With r²SCAN molecular dynamics, we obtain for the recoil ejection of NH from the surface of β-Si3N4(0001) with 6.0 Si-H and 6.0 NH per nm² (T = 0 K, supercell area 1.50 nm², one trajectory following a 11.21 eV outward normal recoil of the whole NH species, with its N atom 1.22 Å deeper than the topmost atom and 2 N–Si bonds to the surface) a normal translational energy of NH at t = 4.62 fs of 9.18 eV, a normal translational energy of NH at t = 10.03 fs of 5.74 eV, a normal translational energy of NH at t = 16.78 fs of 3.32 eV, a normal translational energy of NH at t = 24.39 fs of 1.95 eV, a normal translational energy of NH at t = 35.98 fs of 1.20 eV and a normal translational energy of NH at t = 52.7 fs of 0.43 eV.